Simulation summary

Q: What does r2SCAN give for ZnSn(SO4)2 (space group No. 148)?
A: The per-atom electron population of the occupied Zn(3d) states is 10, the band center ε_3d − E_VBM of occupied Zn states is -3.76 eV, the per-atom electron population of the occupied Sn(5s) states is 2.0, the band center ε_5s − E_VBM of occupied Sn states is -3.36 eV, the per-atom electron population of the occupied Sn(5p) states is 0.8 and the band center ε_5p − E_VBM of occupied Sn states is -3.67 eV.